First-principles data

compound  space group  system  functional  remark  result
TaC (tantalum monocarbide)  Fm-3m, #225  bismuth replacing tantalum, chemical-potential range limited by precipitation of the pure elements or by vacancies forming spontaneously, without other compounds as competing phases  r²SCAN  not checked against measurements  defect formation energy of dissolved Bi, Ta-rich chemical potentials, bulk Bi reference 7.18 eV; defect formation energy of dissolved Bi, C-rich chemical potentials, bulk Bi reference 6.55 eV
reaction NH* + O* → OH* + N* on Al/Cu-terminated η2-CuAl(001) (axes b < c < a)  -  -  harmonic transition-state theory on optB88-vdW//rev-vdW-DF2  the same calculation in rev-vdW-DF2 missed its lab check on barriers  lg(k_f/s⁻¹) at 200 °C, site-normalised, unit coverages -3.0; lg(k_f/s⁻¹) at 300 °C, site-normalised, unit coverages -0.3; lg(k_f/s⁻¹) at 400 °C, site-normalised, unit coverages 1.6; log10 of the reverse reaction rate per site in s⁻¹ at unit coverages and 300 °C 5.9
4H-silicon carbide  P63mc, #186  beryllium replacing carbon, 4H, q = +2, C site (4 × Si at 1.89 Å)  r²SCAN  such values missed their lab check  C 1s E_B(defective) − E_B(pristine) in the initial-state picture for an atom 3.3 Å from the defect centre 0.69 eV; C 1s E_B(defective) − E_B(pristine) in the initial-state picture for an atom 3.7 Å from the defect centre 1.01 eV
NbAl3  I4/mmm  N trapped at a vacancy of Al, the lowest of the inequivalent Al sites  r²SCAN  not checked against measurements  log10 of the vacancy-to-host-atom ratio at which half of the nitrogen is trapped at 100 °C -19.3; log10 of the vacancy-to-host-atom ratio at which half of the nitrogen is trapped at 400 °C -11.1; log10 of the vacancy-to-host-atom ratio at which half of the nitrogen is trapped at 800 °C -7.3
Nb2N (diniobium nitride)  P-31m, #162  fluorine interstitial defect, additional low-energy F_i geometry, neighbours Nb ×6 and N ×2, nearest pristine-lattice Nb site at 2.17 Å  r²SCAN  -  closest F-Nb contact 2.30 angstrom; closest F-N contact 2.55 angstrom
reaction Co(tmeda)Cl2* → CoCl2* + tmeda* on Si-terminated CoSi2(111) precovered with 8.1 H per nm²  -  1.49 nm² cell, tmeda: tetramethylethylenediamine  harmonic transition-state theory on optB88-vdW//rev-vdW-DF2  the same calculation in rev-vdW-DF2 missed its lab check on clean surfaces' barriers; the layer has a lower arrangement that the search missed; may be too fast, as any rise to the separated fragments isn't counted  log10 of the reactive uptake coefficient at 300 °C, excluding site blocking by the layer 0.0
germanium-I  -  substitutional nitrogen complexed with substitutional carbon, N↑ − N↓ equivalent to 1 μB at q = -2 and 0 μB at q = -3  HISS  it has rearranged away from the named sites; one charge is never the lowest (negative U); from an extrapolated curve; such barriers missed their lab check, and real ones can be far lower  ΔE_b for hole capture, q = -3 (classical, from potential energy curves along the configuration coordinate) 1.21 eV
β-silicon nitride  -  silicon-on-nitrogen antisite complexed with aluminum replacing silicon, charge +1, spin 1/2, on the N site with 3 Si at a mean 1.73 Å, about C1 symmetry, nucleus: Si with 3 N at 1.71 to 1.73 Å and 1 Si at 2.21 Å, 2.21 Å from the atom with the most spin  HSE06  this charge is never the stable one; the isotropic part lacks core polarization  A_iso(²⁹Si) -23.7 MHz; A_dip(²⁹Si) (A∥ = A_iso + 2A_dip) -4.56 MHz
monoclinic zirconium dioxide  P21/c, #14  nickel replacing zirconium, N↑ − N↓ equivalent to 1 μB at q = +1 and 2 μB at q = 0  DD-r²SCAN  the same atoms are lower as another defect; the carrier changes its orbital on the way; the host also self-traps holes; from an extrapolated curve; such barriers missed their lab check, and real ones can be far lower  ΔE_b for hole capture, q = 0 (classical, from potential energy curves along the configuration coordinate) 0.01 eV
Zn and Ti co-doped wurtzite Al0.67Sc0.33N (2.08% and 2.08% of cation sites, respectively)  -  zero external stress, single Al30Sc16TiZnN48 SQS cell, concerted ferroelectric switching via layered hexagonal geometry  r²SCAN+rVV10  this method missed its lab check; real films switch at far lower fields  ideal coercive field from the steepest point of the switching energy profile, forward 11.1 MV/cm; ideal coercive field from the steepest point of the switching energy profile, backward 10.2 MV/cm
substitutional chlorine impurity (Cl_O) in an amorphous oxide of In and Ga in the atomic ratio 1:1  -  -  HISS  a learned potential made the glass; not checked against measurements; a lower hop is often missed; one hop doesn't show how mobile it is  σ over sites of the minimum single-hop migration barrier, Cl at q = +1 0.86 eV
H2* → 2 H* on Si-terminated TaSi2(10-12) with 11.8 Si atoms per nm² preadsorbed  -  supercell area of 1.53 nm²  optB88-vdW//rev-vdW-DF2  the same calculation in rev-vdW-DF2 missed its lab check on clean surfaces' barriers  activation energy from the adsorbed reactant 0.68 eV; activation barrier for the back reaction starting from separately adsorbed products 1.78 eV; apparent activation barrier, referenced to the gas-phase reactant 0.58 eV
the aqueous cleavage of the Si-H bond of Si(SiH3)2(OH)-H (a cluster model of silicon) by OH⁻ with N(CH3)4⁺  -  3 further explicit waters, etchant at 1 mol/L, its parts already together, associative path  r²SCAN-D4/SMD//B3LYP-D4  this method missed its lab check; no saddle was found, so a constrained structure stands in for it  Gibbs free energy of TS2 (Si–H bond cleavage) relative to the separated reactants at 25 °C 36.9 kJ mol⁻¹
vacancy of oxygen at the 180-degree domain wall on (100) in polar orthorhombic (Pca21) HfO2  -  same tetragonal distortion in both domains, no polar-layer offset, q = +1, defect at nonpolar parent coordinates (0.25, 0.75, 0.25), 3-coordinate O site, 51 Å² of DW per defect  HSE06 on r²SCAN+rVV10 geometries  not checked against measurements; uncorrected for its images' field, which can attract the wall  absolute value of the defect energy difference between the two domains 0.005 eV
reaction Al(N(CH3)2)2* → Al(N(CH3)2)* + N(CH3)2* on Al-terminated D023-ZrAl3(110)  -  -  harmonic transition-state theory on rev-vdW-DF2  this method missed its lab check on barriers  log10(k_f/s⁻¹) at 200 °C 4.6; log10(k_f/s⁻¹) at 300 °C 6.2; log10(k_f/s⁻¹) at 400 °C 7.3; log10 of the reverse reaction rate per site in s⁻¹ at unit coverages and 300 °C 6.6
pristine Cu2O(111) after adsorption of 0.8 HCl/nm²  -  1.24 nm² supercell  r²SCAN+rVV10  a rebuilt layer, which a real surface needn't reach; from a provisional projection; its electronic state is in doubt  mean ICOHP of the intact back bonds to Cu, O before the modification (lifted surface Cu bonded to 1 Cl of the added atoms) -2.32 eV; mean ICOHP of the intact back bonds to Cu, O after the modification (lifted surface Cu bonded to 1 Cl of the added atoms) -1.59 eV